Calculated properties

Calculations on hafnium oxide (HfO₂) in P2₁/c (monoclinic baddeleyite, a < b < c, β = 100°, under uniaxial compressive stress along [001]) with r2SCAN meta-GGA (remark: the structure may change to another form before the highest stress; past the first instability in r2SCAN) yield a lowest phonon frequency at 30% compressive strain (small-supercell wavevectors, translational modes excluded, negative if imaginary) of -4.01 THz.

With ωB97M-V//ωB97X-D3(BJ), we obtain for the gas-phase dissociation RuCl2Br⁻ → RuClBr⁻ + Cl (remark: not checked against measurements) a dissociation energy at 0 K of 3.41 eV.

With r²SCAN-D4//ωB97X-D3(BJ), we obtain for gaseous AlMe2(OiPr) (name: isopropoxodimethylaluminium (DMAI)) (remark: not checked against measurements; the ion is at best metastable) an EA (adiabatic) of 0.09 eV and a VDE (anion) of 0.86 eV.

With HSE06 on r²SCAN geometries, we obtain for a Zn atom (with a share of the trapped electrons; neighbours O at 1.96, 1.98 and 2.12 Å; nearest metal In at 2.58 Å; 1.74 Å from the defect) at an O vacancy (charge 0; the missing O was bonded to 1 In, 1 Ga and 1 Zn; nearest metals In at 1.5 Å, Zn at 1.7 Å, Ga at 2.7 Å, Zn at 2.9 Å and Zn at 3.5 Å) in low-density amorphous InGaZnO₄ (4.75 g/cm³) (remark: such values missed their lab check; a learned potential made the glass; includes a lasting rearrangement of the glass) a nuclear quadrupole coupling constant C_Q of ⁶⁷Zn of 16.9 MHz and a η_Q of 0.71.

With r²SCAN+rVV10, we obtain for MgCp2 adsorbed on Ru(0001), with a quarter layer of O in hcp hollows (2×2) (coverage 0.99 per nm², intact) (remark: partly dissociated, with a bond stretched by over 18%) a length of the shortest adsorbate-to-surface C-Ru bond of 2.31 Å, a length of the shortest adsorbate-to-surface Mg-O bond of 1.97 Å, a largest Δd(Mg-C) on adsorption of 1.217 Å, a maximum change in C–C bond length upon adsorption of -0.045 Å and a largest Δd(C-H) on adsorption of 0.024 Å.

Calculations on an O vacancy holding one H (charge 0; as H on metal; the missing O was bonded to 1 In and 2 Ga; nearest metals In at 2.0 Å, Zn at 2.2 Å, In at 3.1 Å, Ga at 3.2 Å and Ga at 3.2 Å) in amorphous InGaZnO_x (In/Ga/Zn molar ratio 2/3/1) with r2SCAN meta-GGA (remark: not checked against measurements; a learned potential made the glass; this form is never the stable one in HSE06) yield a standard deviation of the full EPR spectrum due to In, Ga and H hyperfine splittings of 443.4 mT, a standard deviation of the full EPR spectrum due to In, Ga and H hyperfine splittings excluding the largest-contributing nucleus of 27.0 mT and a spin participation ratio (as a fraction of a cell of about 170 atoms) of 0.041.

With HSE06-D3(BJ)//r²SCAN+rVV10, we obtain for the reaction C-H* + RuO4 → C-(RuO4·H)* at a full inhibitor layer of butyltrihydroxysilane (bound by Si(nBu)(OH)3 → SiC4H11O3* + H*; 2.8 per nm²) on methylated amorphous SiO2 (a model of SiOCH), with 2.8 Si-CH3 and 1.4 OH per nm² (1.45 nm² cell) (remark: not checked against measurements; an unconfirmed saddle; one patch of a glass that a learned potential made; the slab may have a lower form) a saddle-point energy relative to the isolated reactants of 0.93 eV, an E_a from the adsorbed state of 1.43 eV and an increase in TS energy caused by the inhibitor, relative to the uninhibited surface, each at its best site of 0.33 eV.

Calculations on a surface Zr atom (bonded to 6 O, and to N of the adsorbate; 1.5 Å below the adsorbate-free surface's top heavy atom) beside intact adsorbed SiMe3(NMe2) on hydroxylated m-ZrO₂(-111) slab with 4.5 bridge-bonded OH per nm² of surface (adsorbate coverage of 0.75 per nm²) with PBEsol ΔSCF on r²SCAN+rVV10 geometries (remark: its lab check passed, but had no case like this; a bond of the surface opens; less sure for a transition metal in a compound) yield a Zr 3d5/2 chemical shift referenced to the substrate's own Zr 3d5/2 line of -0.09 eV.

Calculations on the reaction Rh(acac)(cod)* + H* → Rh(cod)* + Hacac* on Rh(111) (Hacac: acetylacetone (enol), acac: acetylacetonate, cod: 1,5-cyclooctadiene) with r²SCAN+rVV10//rev-vdW-DF2 (remark: this method puts whole depositions too far uphill; the slab's lower magnetic state isn't used) yield an energy change of the surface reaction, each species adsorbed on its own of 0.30 eV.

Calculations on the etch step (*Ge)2(*GeH)SiH + HF(g) → (*Ge)(*GeH)SiHF + *GeH (HF breaking the Si-Ge back bond) on (100)-oriented Si₀.₅Ge₀.₅ with a 2×1 surface whose dimer atoms each carry one H (at the silicon atom that originally has one 1.49 Å Si-H bond and 2.38, 2.39 and 2.45 Å Si-Ge bonds, losing the 2.39 Å bond, 1.22 nm² per cell) with r²SCAN+rVV10 (remark: one random arrangement of the alloy) yield a zero-point energy term ΔZPE in the reaction barrier from the adsorbed state of -0.08 eV, a ZPE correction to the transition-state energy relative to the separated reactants of -0.04 eV, a zero-point energy correction to the adsorption energy prior to reaction of 0.04 eV and a zero-point term in the energy of reaction, referenced to the separated reactants of 0.02 eV.

Calculations on an O atom (bonded to 3 In and 1 Zn at 1.94 to 2.24 Å) in amorphous InGaZnO_x (In/Ga/Zn molar ratio 3/1/2) (non-defective cell, melt-quench realization 6) with r2SCAN meta-GGA (remark: such values missed their lab check; a learned potential made the glass) yield a ¹⁷O quadrupole coupling C_Q (eQV_zz/h) of 1.95 MHz and a η_Q of 0.47.

With r²SCAN+rVV10, we obtain for 2,2,6,6-tetramethyl-3,5-heptanedione (enol) adsorbed on bare Cu(111) (adsorbed as the whole molecule, 0.67 per square nanometre) a length of the shortest adsorbate-to-surface O-Cu bond of 2.34 Å, a largest Δd(C-O) on adsorption of 0.017 Å, a maximum change in C–C bond length upon adsorption of -0.011 Å and a largest Δd(O-H) on adsorption of -0.010 Å.

Calculations on La₃B₂N₄ in Immm (r2SCAN-relaxed structure, a < b < c) with HSE06 + Boltzmann transport with a constant mean free path (remark: the same calculation in r2SCAN missed its lab check; a component's sign depends on the scattering that is assumed; so anisotropic that a polycrystal's value can lie far from the mean) yield an ordinary low-field Hall coefficient R_H for B ∥ a at 295 K (negative for electrons) of -24.4 ×10⁻¹⁰ m³/C, a low-field ordinary Hall constant at 295 K for a field applied along the b direction (positive if hole-like) of 7.32 ×10⁻¹⁰ m³/C, an ordinary part of the weak-field Hall coefficient at 295 K for H//c (R_H < 0 if electron-like) of 3.72 ×10⁻¹⁰ m³/C and a 295 K ordinary Hall coeff. (low field, avg. over directions, − for electrons, + for holes) of -4.46 ×10⁻¹⁰ m³/C.

With r2SCAN meta-GGA, we obtain for Si-site C (C_Si) in beta-silicon nitride in P6₃/m (in the q = 0 charge state) a net atomic charge from Bader analysis for one N atom 3.4 Å from the center of the defect of -2.31 e and a net atomic charge from Bader analysis for one N atom 4.3 Å from the center of the defect of -2.30 e.

With r²SCAN+rVV10, we obtain for the etch step (*Si)3Si• + COF2(g) → (*Si)3SiF + COF(g) (the dangling bond taking F from COF2) on H/Si(111) at a coverage of one H on every top-layer Si atom (supercell cross-section 1.15 nm²) (remark: its k-points omit Γ, so the gap may be too wide) a bottom of the slab's unoccupied states relative to vacuum at the end of the step, with any evolved gas removed of -3.83 eV.

Calculations on a substitutional H on an O site in amorphous gallium zinc oxide (Ga/Zn = 2/1) (0 charge state, H–Ga and H–Zn bond lengths 1.56 and 1.83 Å, shortest H···O distance 2.34 Å) with r2SCAN meta-GGA (remark: a learned potential made the glass) yield a H Bader charge of -0.37 e.

Calculations on Pca2₁ HfO₂ with Ce on 12.5% of cation sites, the dopants filling neighbouring cation planes one after another along a (unstressed Hf₂₈Ce₄O₆₄ supercell, single-domain, long axis labelled 1, positive 3 along the polarization relative to the fluorite parent phase) with DFT-LDA (remark: not checked against measurements) yield a stiffness tensor element c11 of 393 GPa, a stiffness tensor element c22 of 393 GPa, a stiffness tensor element c33 of 365 GPa, a stiffness tensor element c23 of 134 GPa, a stiffness tensor element c13 of 130 GPa and a stiffness tensor element c12 of 169 GPa.

Calculations on a free-standing (001) film of 7 cation layers cut from tetragonal (P42/nmc) Hf0.5Zr0.5O2 (indexed on a 3.6 × 3.6 × 5.2 Å cell, Hf and Zr in alternate planes, bare) with HSE06 on r²SCAN+rVV10 geometries (remark: this method missed its lab check; the k-mesh can miss a band edge) yield an average bulk-referenced IP of the two surfaces of 8.96 eV.

With RPBE//rev-vdW-DF2, we obtain for the reaction TiBr4* + H* → TiBr3* + HBr* on Si/Ti-terminated C54-TiSi2(131) (axes a < b < c) (remark: this method puts whole depositions too far uphill) an energy change of the surface reaction, each species adsorbed on its own of 0.77 eV.

Calculations on the reaction H* + H* → H2(g) (recombinative desorption; both atoms leave one Ge atom) with both atoms from the first of two neighbouring top atoms that aren't dimerised (GeH-H and GeH-H) on H-covered Ge(001)-2×1, strained by +1.5% in its plane (2.64 nm² cell) with HSE06-D3(BJ)//r²SCAN+rVV10 (remark: not checked against measurements) yield a net reaction energy to the desorbed, separated products of 0.96 eV and a pre-desorption reaction energy (to adsorbed products) of 0.98 eV.

Calculations on the reaction MoOCl4 → MoOCl3* + Cl* on OH-terminated a-WO₃ (4.1 OH/nm²) as a model for tungsten native oxide (1.46 nm² periodic slab, gas held at 10 Pa) with transition-state theory on r²SCAN+rVV10 (remark: this method missed its lab check on sticking probabilities; one patch of a glass that a learned potential made; the product can fall back, so it assumes a further step that takes 1 s; with estimated vibrations) yield a log₁₀ of the net reaction rate per surface site (s⁻¹) at 150 °C, side reactions ignored of -0.7, a log₁₀ of the net reaction rate per surface site (s⁻¹) at 250 °C, side reactions ignored of -3.3, a log₁₀ of the net reaction rate per surface site (s⁻¹) at 350 °C, side reactions ignored of -5.1 and a log₁₀ of the net reaction rate per surface site (s⁻¹) at 450 °C, side reactions ignored of -6.4.

Calculations on an O atom (bonded to 2 In, 1 Ga and 1 Zn at 2.02 to 2.12 Å) in amorphous InGaZnO_x (In/Ga/Zn molar ratio 2/1/2) (non-defective cell, melt-quench realization 2) with LAK on r²SCAN geometries (remark: such values missed their lab check; a learned potential made the glass) yield a ¹⁷O quadrupole coupling C_Q (eQV_zz/h) of -1.32 MHz.

With HSE06-D3(BJ)//r²SCAN+rVV10, we obtain for the reaction Cu(NMe3)2* + 2 Cl* → Cu vacancy + CuCl2(NMe3)2(g) at a top Cu atom (originally bonded to 4 Cl) on (001) facet of CuCl₂ (1.67 nm^2 surface supercell) (remark: not checked against measurements; a lower magnetic state may exist; a state may be metastable; its electronic state is in doubt) an energy cost of releasing the etch product from the surface into the gas phase of 1.66 eV.

Calculations on B-O bond cleavage in B(OH)F-OSi(OH)₃ (a borosilicate glass cluster model) by HF with H₃O⁺ in aqueous solution (3 more waters included explicitly, 1 mol dm⁻³ etchant with its components already associated, proceeds associatively) with r²SCAN-D4/SMD//B3LYP-D4 (remark: this method missed its lab check) yield a relative Gibbs energy of the pre-reactive complex (25 °C, separated reactants as zero) of 17.6 kJ mol⁻¹, a ΔG at 25 °C from the separated reactants to the first transition state (B–F bond formation with hydrogen transfer) of 29.2 kJ mol⁻¹, a relative Gibbs energy of intermediate 1 (adduct, 25 °C, separated reactants = 0) of 1.8 kJ mol⁻¹, a TS2 free energy referenced to the free reactants (H-transfer step, T = 25 °C) of 7.9 kJ mol⁻¹, a second-intermediate free energy referenced to the free reactants (adduct, 25 °C) of 6.9 kJ mol⁻¹ and a G_rel of the product complex (25 °C, reference: infinitely separated reactants) of -4.5 kJ mol⁻¹.

With B2GP-PLYP-D3(BJ)//ωB97X-D3(BJ), we obtain for gaseous Fe(C4H6)(CO) (name: (butadiene)(carbonyl)iron) (remark: not checked against measurements) an adiabatic ionization energy of 6.57 eV.

Calculations on a Cl atom (in Cl2Mo; bonded to Mo, and to 2 Mo of the surface) of the adsorbed product of the step MoCl3* → MoCl2* + Cl* (earlier: MoCl5 dissociates at its bond to Cl, then the fragment gives Cl to the face) on adsorbate-free Mo(110) (adsorbate coverage of 0.89 per nm²) with r²SCAN+rVV10 (remark: the product may have lower forms) yield a bond distance R(Cl–Mo) of 2.45 Å, a shortest adsorbate–surface Cl–Mo distance of 2.57 Å, a longest Cl–Mo bond length to the surface of 2.69 Å and a vertical position with respect to the top non-H surface atom prior to adsorption of 2.3 Å.

Calculations on Cu migration by the vacancy mechanism in ZrN in Fm-3m (on Zr's site, paired with a vacancy of Zr) with optB86b-vdW on r²SCAN geometries (remark: not checked against measurements; activation energies built on it missed their lab check) yield a migration energy for three-dimensional diffusion of 3.07 eV and a highest saddle-point energy for solute jumps, relative to the most stable solute–vacancy pair of 3.07 eV.

With r²SCAN with spin–orbit coupling, we obtain for beta-magnesium silver antimonide in P4/nmm (geometry optimized at the r²SCAN level) a ρλ along the a axis at constant λ of 69.3 ×10⁻¹⁶ Ω m², a ρ₀λ product along c (constant mean free path approximation) of 78.0 ×10⁻¹⁶ Ω m² and a ρλ product (constant mean free path, from the direction-averaged conductivity) of 72.0 ×10⁻¹⁶ Ω m².

Calculations on surface-bound Al(CH₃)Br₂ on aluminum-terminated Al₃Ta(110) with optB88-vdW//rev-vdW-DF2 (remark: the same calculation in rev-vdW-DF2 missed its lab check on binding energies) yield a G_ads (harmonic), 10 Pa, 200 °C of -0.74 eV, a G_ads (harmonic), 10 Pa, 300 °C of -0.47 eV and a G_ads (harmonic), 10 Pa, 400 °C of -0.21 eV.

With r²SCAN+rVV10, we obtain for isolated Sb atom on a suspended pristine 1T-HfSe₂ monolayer (at the site where it adsorbs) (remark: this method missed its lab check) a d_⊥ from the sheet mid-plane of 2.99 Å.

Calculations on the reaction GaH(g) + H* → GaH2* (insertion in a surface bond) at a surface Al atom on H-covered (0001) surface of AlN (H coverage of 3/4 monolayer, surface supercell of 1.00 nm²) with transition-state theory on rev-vdW-DF2//r²SCAN+rVV10 (remark: not checked against measurements) yield a log10 of the rate constant in s⁻¹ from the adsorbed state at 1100 °C of 8.7, a log10 of the rate constant in s⁻¹ from the adsorbed state at 1350 °C of 9.4 and a log10 of the rate constant in s⁻¹ from the adsorbed state at 1600 °C of 10.0.

Calculations on the gas-phase dissociation SiMe3(NHMe) → SiMe3 + NHMe with PBE0-D3(BJ)//ωB97X-D3(BJ) (remark: not checked against measurements) yield a D_0 of 4.12 eV.